Calculated properties

CH3O adsorbed on Rh(211) precovered with 1.7 (EtCp) per nm², 1.78 nm² cell; rev-vdW-DF2; minimum adsorbate–surface O–Rh distance: 2.07 Å; r$_{max}$(C–H), adsorbate-internal bonds: 1.11 Å; intra-adsorbate C–O bond length: 1.43 Å